the reaction Ru(dmbd)(CO)3* → Ru(CO)3* + dmbd* on Ru(0001) precovered with 3.8 NH per nm² (1.59 nm² cell, dmbd: 2,3-dimethylbutadiene) was studied in harmonic transition-state theory on r2SCAN+rVV10//rev-vdW-DF2 (remark: the same calculation in rev-vdW-DF2 missed its lab check on clean surfaces' barriers; a ligand is bound by another atom than usual; a lower path may have been missed; only an estimate, as no saddle converged; may be too fast, as any rise to the separated fragments isn't counted), where its 200 °C forward rate constant, log10(k/s⁻¹) equals -6.2, its 300 °C forward rate constant, log10(k/s⁻¹) equals -2.7 and its 400 °C forward rate constant, log10(k/s⁻¹) equals -0.3.
the reaction RhCp(CO)2* → Rh(cyclo[CCHCHCHCH])(CO)2* + H* on Rh(211) precovered with 7.9 NH per nm² (1.78 nm² cell) was studied in harmonic transition-state theory on rev-vdW-DF2 (remark: this method missed its lab check on clean surfaces' barriers; an adsorbate's ring lies on the surface, and has nearly left its metal; the barrier may be too low, as DFT didn't follow the whole path; DFT didn't follow the whole path; the saddle is mainly another motion than the bond's breaking; may be too fast, as any rise to the separated fragments isn't counted), where its 200 °C forward rate constant, log10(k/s⁻¹) equals 3.2, its 300 °C forward rate constant, log10(k/s⁻¹) equals 4.8 and its 400 °C forward rate constant, log10(k/s⁻¹) equals 6.0.
Within harmonic transition-state theory on rev-vdW-DF2, the reaction Ir(hfac)(CO)2* + O* → Ir(hfac)(CO)* + CO2* on Ir(111) precovered with 5.0 O per nm² (1.61 nm² cell, hfac: hexafluoroacetylacetonate) (remark: this method missed its lab check on clean surfaces' barriers; the barrier may be far too high, as the path may not begin at the reactant's lowest pose; the barrier may be too low, as DFT didn't follow the whole path; DFT didn't follow the whole path; may be too fast, as any rise to the separated fragments isn't counted) is found to have a log10(k_f/s⁻¹) at 200 °C, per site at unit coverages of -9.6, a log10(k_f/s⁻¹) at 300 °C, per site at unit coverages of -5.6 and a log10(k_f/s⁻¹) at 400 °C, per site at unit coverages of -2.8.